DFT results

* Cu2ZnI4 (space group I-42m), +2% uniaxial strain along [100]: DFT (r2SCAN) static dielectric constant 6.6
* cubic perovskite cesium magnesium chloride (space group Pm-3m), at 4 GPa: DFT-PBEsol static dielectric constant 6.9